Computed values

| Formula | Symmetry | Theory | Result |
|---|---|---|---|
| SmCo3P2 | Pmmn, #59 | DFT-r2SCAN | nearest-neighbour bond length d(Co–P) 2.15 Å; nearest-neighbour bond length d(Sm–P) 2.83 Å |
| BaCdSbI | R-3m | r2SCAN+rVV10 | electron effective mass in the ab plane 0.076 mₑ |